DFT results

r2SCAN+rVV10 predicts that Ag6Si2O7 in C2/m (remark: doubtful: it includes the strain energy of another functional's geometry) has a formation energy from the elements of -1.30 eV per atom.
r2SCAN gives Ba2CoZnO2S2 in P3m1 a formation energy from the elements of -1.90 eV per atom.